Calculated properties

Formula	Method	Spin moment of Pt [μB]
Pt	DFT (LDA)	0.00